Simulation summary

HSE12 run on rhombohedral MgSnSe2 [R-3m] finished: calculated min. direct gap = 1.098 eV
evGW@r²SCAN run on orthorhombic B4P3N [Imm2] finished: calculated min. direct gap = 1.456 eV
HSE06 run on tetragonal NaLiRaSnSe4 [I-4], uniaxial strain ∥ [001]: +3.6%, transverse dimensions constant finished: calculated min. direct gap = 2.991 eV
rev-vdW-DF2 run on orthorhombic B5P2As2Sb [Imm2] finished: calculated min. direct gap = 0.696 eV
evGW0@r²SCAN run on CsRbS [P42/mmc] finished: calculated min. direct gap = 3.635 eV
TM run on tetragonal KCdP [P4/nmm] finished: calculated min. direct gap = 0.750 eV
HSE06 run on akimotoite (MgSiO3) [R-3] finished: calculated min. direct gap = 8.114 eV [lab value: MgSiO3 (enstatite, Pbca): band gap = 8.8 eV (300 K, normal-incidence specular reflectance)]
r2SCAN run on cubic AgAlC4N4 [P-43m] finished: calculated min. direct gap = 4.295 eV